PBE0-D3(BJ)/SMD//B3LYP-D4 run on the aqueous oxidation of the Si-Ge bond of Si(GeH3)(OH)2-GeH3 (a cluster model of SiGe) by ClO⁻, 3 further explicit waters, etchant at 1 mol/L, multistep oxidation (remark: this method missed its lab check) finished: relative Gibbs energy of the pre-reactive complex (25 °C, separated reactants as zero) = 10.7 kJ/mol, free energy ΔG of the reaction intermediate referenced to infinitely separated reactants (adduct, 25 °C) = 33.1 kJ/mol, Gibbs energy of the second transition state relative to the separated reactants (Ge-O forms, Si-Ge breaks and O-Cl breaks, 25 °C) = 39.2 kJ/mol, ΔG of the product complex vs. separated reactants (25 °C) = -421.0 kJ/mol
HSE06 on r2SCAN geometries run on amorphous In-Ga-Zn oxide (In:Ga:Zn = 4:2:3), O atom (of a hydroxyl; neighbours Zn at 1.94 Å (which has 4 O), In at 2.15 Å (5 O); H at 0.971 Å; 0.97 Å from the defect) at an O vacancy holding two H (charge +2; as one H on metal and a hydroxyl; the missing O was bonded to 1 In, 1 Ga and 2 Zn; nearest metals Ga at 1.8 Å, Zn at 2.1 Å, In at 2.5 Å, Zn at 2.9 Å and Zn at 3.5 Å) (remark: such values missed their lab check; a learned potential made the glass) finished: C_Q(¹⁷O) = -6.10 MHz, electric field gradient asymmetry parameter = 0.54
r2SCAN+rVV10 on rescaled rev-vdW-DF2 geometries run on substitutional molybdenum impurity on a host site 2.3 Å below the stepped (10-15) face of ruthenium (remark: the same calculation in rev-vdW-DF2 missed its lab check on pure metals) finished: substitutional energy of Mo at the Ru site (μ_Mo and μ_Ru from the pure solids) = -0.59 eV, ΔE_seg (this site minus the equivalent site at 3.9 Å depth) = -0.25 eV
ωB97M-V//ωB97X-D3(BJ) run on gas-phase electron-impact dissociative ionization GaF + e⁻ → Ga⁺ + F + 2e⁻ (remark: not checked against measurements) finished: thermochemical onset at 0 K = 11.88 eV
transition-state theory on r2SCAN+rVV10 run on otherwise H-covered GaN(0001), with one In atom in the nearest like top site that isn't bonded to the site, reaction NH2* + H* → NH3(g) (recombinative desorption) at two neighbouring top atoms (Ga-NH2 and Ga-H), H on three top atoms in four, 1.05 nm² cell (remark: this method missed its lab check on barriers; the products lie above the transition state) finished: log10[k(700 °C)/s⁻¹] = 5.7, log10[k(900 °C)/s⁻¹] = 6.9, log10[k(1100 °C)/s⁻¹] = 7.7
r2SCAN on r2SCAN+rVV10 geometries run on OH/H-terminated Si0.5Ge0.5(100) (OH on Si and H on Ge of each dimer, alternating sides along the row), surface Ge atom (bonded to H and 2 Ge, and to C of the adsorbate; 1.4 Å below the adsorbate-free surface's top heavy atom) beside reacted CO2 (inserted into a surface Ge-Si bond), surface coverage 0.82 nm⁻² (remark: one random arrangement of the alloy; other products may be lower) finished: Bader charge on Ge in the ground state = 0.63 e, net Bader charge of the core-ionized germanium atom, core-hole charge included = 0.42 e
PBE0-D3(BJ) run on gas-phase reaction Cr(mmp)3 → Cr(mmp)2 + mmp, mmp: 1-methoxy-2-methyl-2-propoxo (remark: not checked against measurements) finished: reaction enthalpy for bond cleavage at 298 K = 295.1 kJ/mol, ΔS(298 K, 1 bar) for the reaction = 243 J/(mol K)
PBE0-D3(BJ) run on gas-phase reaction Ag(NEt2) → Ag(NHEt) + C2H4 (remark: not checked against measurements) finished: Δ‡H at 298 K (one step) = 198.2 kJ/mol, single-step entropy of the transition state relative to the reactants at 298 K and 1 bar = 3 J/(mol K)
HSE06 run on zircon-type HfSiO4, missing oxygen atom complexed with a boron atom occupying a silicon lattice site, most favourable atomic arrangement for each defect charge (remark: the supercell may bias an open shell's anisotropy; not checked against measurements) finished: CTL (+2/+1) referenced to the valence band edge, cell volume changed hydrostatically by -1.5% = 0.076 eV, CTL (+2/+1) referenced to the valence band edge, cell volume changed hydrostatically by +1.5% = 0.232 eV, defect level E(+2/+1) − Ev, (001) biaxial strain of -2% = 0.089 eV, (+2/+1) charge transition level above the VBM at -1% strain under uniaxial stress along [100], most favorable defect orientation = 0.151 eV, (+2/+1) charge transition level above the VBM at +1% strain under uniaxial stress along [100], most favorable defect orientation = 0.180 eV
r2SCAN+rVV10 run on rutile TiO2 with 1 Ti replaced by Si in a supercell of 8 formula units, (101) film coherently strained to RuO2, space group P-1 (remark: not checked against measurements) finished: ECoN(Si) = 5.9, maximum deviation of silicon from its ideal crystallographic position = 0.00 angstrom, maximum deviation of oxygen from its ideal crystallographic position = 0.16 angstrom
r2SCAN-D4//ωB97X-D3(BJ) run on Cl atom loss from gaseous MoCl4 to form MoCl3 (remark: not checked against measurements) finished: BDE at 0 K = 3.65 eV
r2SCAN+rVV10//rev-vdW-DF2 run on CH3C(O)NC(ads) → CH3CO(ads) + CN(ads) on Cu(111) (remark: not checked against measurements) finished: reaction energy with each species adsorbed separately = 0.39 eV
r2SCAN+rVV10 run on a free-standing (010) film of 10 cation layers cut from β (C2/m) Ga2O3, indexed on a 12.2 × 3.0 × 5.8 Å cell, with 3 HCl taken up on each face per 69 Å² cell (remark: not checked against measurements; sensitive to the arrangement of H) finished: Δd_7,8/d_bulk (cation layers counted from the higher-vacuum-level face) = 0.1 %, Δd_8,9/d_bulk (cation layers counted from the higher-vacuum-level face) = 1.0 %, Δd_9,10/d_bulk (cation layers counted from the higher-vacuum-level face) = -2.4 %
RPBE//r2SCAN+rVV10 run on clean α-Al2O3(0001) surface, reaction AlCl3* + TMEDA(g) → AlCl3(TMEDA)* (TMEDA = tetramethylethylenediamine) at a top Al atom (originally bonded to 3 O), surface area of 1.37 nm² per cell (remark: not checked against measurements; a state may be metastable) finished: reaction energy ΔE for taking up the ligand = 2.49 eV
rev-vdW-DF2 run on the reaction Ir(acac)(CO)2* → Ir(CH3C(O)CC(CH3)O)(CO)2* + H* on Ir(111), acac: acetylacetonate (remark: this method missed its lab check) finished: transition-state energy relative to the adsorbed reactant = 1.02 eV, ETS − E(gas-phase reactant) = -1.97 eV
HSE06 on r2SCAN geometries run on amorphous InGaZnO4 (cooled at 3 K/ps), O atom (bonded to 2 Ga and 1 Zn; 3.04 Å from the defect) at an O vacancy holding one H (charge +1; as H on metal; the missing O was bonded to 1 Ga and 3 Zn; nearest metals Ga at 1.8 Å, Zn at 1.9 Å, Zn at 2.9 Å, Zn at 3.1 Å and Ga at 3.3 Å) (remark: such values missed their lab check; a learned potential made the glass; includes a lasting rearrangement of the glass) finished: C_Q(¹⁷O) = 5.19 MHz
rev-vdW-DF2 run on CH2OH adsorbed on Si-terminated NbSi2(10-12) finished: Bader charge on the adsorbate (net) = -0.69 e, work function change upon adsorption at one adsorbate per 1.53 nm² = -0.28 eV, harmonic ν_max of the adsorbate = 3422 cm-1
scalar-relativistic LDA run on isolated neutral Na–Al atom pair, most stable electronic state found, E = 0 for the dissociated atoms (remark: not checked against measurements) finished: potential energy of interaction with the atoms 2.4 Å apart = -0.380 eV, potential energy of interaction with the atoms 2.6 Å apart = -0.736 eV
r2SCAN+rVV10 run on a free-standing (111) film of 3 cation layers cut from monoclinic (P21/c) ZrO2, with 4 × (O replaced by 2 F) on each face per 49 Å² cell (remark: not checked against measurements) finished: cation Bader charge averaged over cation layer 1 on both sides (layer 1 = outermost) = 2.76 e, cation Bader charge averaged over cation layer 2 on both sides (layer 1 = outermost) = 2.67 e
harmonic transition-state theory on RPBE//rev-vdW-DF2 run on CH3CH(a) → CH3(a) + CH(a) at the Si-terminated CoSi2(111) surface finished: log10 kf(200 °C) in s⁻¹ = -7.8, log10 kf(300 °C) in s⁻¹ = -4.1, log10 kf(400 °C) in s⁻¹ = -1.5, log10 kb (s⁻¹ per site, unit coverages) at 300 °C = 1.7
RPBE ΔSCF on r2SCAN+rVV10 geometries run on TiN(111), with a full layer of O in the places of the next N, and H on one O in three, N atom (in a molecule with no bond to the surface; bonded to H and 3 C; donating an H bond to O) of intact adsorbed NMe3, coverage 1.08 per nm² (remark: not checked against measurements; an idealized termination; the hole is probably overscreened in this small cell; a charge-transfer final state, so the main line may lie higher) finished: core-level N 1s binding-energy shift (relative to N bonded to 3 C in gaseous NMe3, after adding the adsorbate-free surface's work function) = 1.23 eV
r2SCAN+rVV10 run on SiN:H (Si-rich, amorphous, H content 13 at.%, model Si52N56H16), reaction Si-Si + H2O → Si-OH + H-Si of one molecule with one Si-Si bond, at one 2.37 Å bond picked for a low product, with the attacked Si bonded to 3 N and 1 Si, and the leaving Si to 3 N and 1 Si at angles of 98°, 98° and 117° to the bond, with the molecule beside it, before it reacts (remark: the glass is a bond-switching model) finished: net Bader charge of the silicon atom under attack = 2.43 e, atoms-in-molecules (AIM) net charge of the leaving silicon = 2.17 e, Bader effective charge of the O atom originating from the molecule = -1.30 e, net Bader charge on the transferring H = 0.61 e
scalar-relativistic Hartree-Fock run on isolated neutral Na–S atom pair, energy: CM frame, scattering: classical, potential: repulsive part, state: lowest found (remark: not checked against measurements) finished: MTCS at 100 eV = 2.48 Å², MTCS at 300 eV = 1.36 Å², MTCS at 1000 eV = 0.624 Å², MTCS at 3000 eV = 0.246 Å²
rev-vdW-DF2//r2SCAN+rVV10 run on MgF2(s) (P42/mnm), etch reaction MgF2(s) + DME(g) → MgF2(DME)(g) (DME = 1,2-dimethoxyethane) (remark: only r2SCAN+rVV10 has a lab check's verdict) finished: net reaction energy per atom removed = 2.23 eV